DFT results

r2SCAN+rVV10 predicts that the reaction O-H* + Hf(NMe2)4 → O-Hf(NMe2)3* + HNMe2 (Hf(NMe2)4 = tetrakis(dimethylamido)hafnium) at a full inhibitor layer of acetylacetone (enol) (bound by Hacac + OH* → C5H7O2* + H2O; 2.8 per nm²), less one molecule per cell, on Cu₂O(100) with 5.6×10¹⁴ cm⁻² bridging OH (copper native oxide model) (surface cell area 1.43 nm²) has a Bader net atomic charge of the reacting N at the saddle point of -1.24 e.

r2SCAN+rVV10 gives wurtzite-type Al₀.₆₇Sc₀.₃₃N with magnesium substituted on 8.33% and silicon on 8.33% of the cation sites (cell and ions relaxed to zero stress, single Al₂₄Sc₁₆Si₄Mg₄N₄₈ SQS cell) a Q_Bader(Al), mean of 2.49 e, a Q_Bader(Sc), mean of 1.88 e, a Q_Bader(Si), mean of 3.12 e, a Q_Bader(Mg), mean of 1.69 e and a Q_Bader(N), mean of -2.27 e.

RPBE//rev-vdW-DF2 predicts that the bond-breaking step that turns adsorbed CHOH into adsorbed COH plus hydrogen adatom on Al/Rh-terminated RhAl(110) (remark: not checked against measurements) has an energy change of the surface reaction, each species adsorbed on its own of -0.14 eV.

r2SCAN meta-GGA predicts that an interstitial Mg impurity in a-Si:H with hydrogen concentration of 10 at.% (charge state q = 0, lowest-energy site per supercell, averaged over supercells) (remark: not checked against measurements; a learned potential made the glass) has a formation energy with μ_Mg = E(bulk Mg) of -0.45 eV and a solution energy referenced to the isolated Mg atom of -2.16 eV.

transition-state theory on HSE06-D3(BJ)//r2SCAN+rVV10 predicts that the reaction C2H2(g) → C2H2* (addition to dangling bonds; one C atom bonds to each site) at the two atoms of one dimer (bare Ge and bare Ge) on clean Ge(001)-2x1 (2.56 nm² supercell) (remark: r2SCAN+rVV10 missed its lab check on barriers) has a log₁₀ of the rate of crossing the barrier from the gas, per free site, in s⁻¹, at p = 1 Torr and T = 300 °C of 4.7, a log₁₀ of the rate of crossing the barrier from the gas, per free site, in s⁻¹, at p = 1 Torr and T = 400 °C of 4.4, a log₁₀ of the rate of crossing the barrier from the gas, per free site, in s⁻¹, at p = 1 Torr and T = 500 °C of 4.2, a log10(k/s⁻¹) from the adsorbed state at 300 °C of 9.5, a log10(k/s⁻¹) from the adsorbed state at 400 °C of 9.9 and a log10(k/s⁻¹) from the adsorbed state at 500 °C of 10.1.

binary-encounter-Bethe (BEB) theory on Hartree-Fock orbitals with an ωB97M-V threshold gives gaseous LuF3 (name: lutetium trifluoride) (remark: not checked against measurements; its ionization threshold is unsure; Hartree-Fock's electronic state may differ from DFT's) a total ionisation cross section σ_ion for 200 eV electrons of 6.28 Å², a total ionisation cross section σ_ion for 500 eV electrons of 4.49 Å² and a total ionisation cross section σ_ion for 1000 eV electrons of 3.04 Å².

r2SCAN+rVV10//rev-vdW-DF2 predicts that H scission step AlH₂(N(CH₃)₃)* → AlH(N(CH₃)₃)* + H* on the (111) facet of Ni (remark: this method puts whole depositions too far uphill) has an energy change of the surface reaction, each species adsorbed on its own of -0.12 eV.

r2SCAN meta-GGA predicts that interstitial B at the coincidence interface of C54 TiSi2(001) with bcc Ta(110) (interface of 6:15 surface cells with one solute atom in each 1.18 nm², lattices rotated 10.7° relative to each other, Ta strain components 1.6% and 0.2%, shortest cell edge a and longest c) (remark: this method missed its lab check; an idealized interface, with no sites tried inside the Ta; the conductor would break within itself first) has an effect of solute on work of separation, per solute atom, Rice-Wang (positive = cohesion-enhancing, negative = embrittling), Ta-side fracture surface carrying the solute of -0.07 eV and a ΔW_sep per unit area, solute staying with the Ta slab on separation of -0.01 J/m2.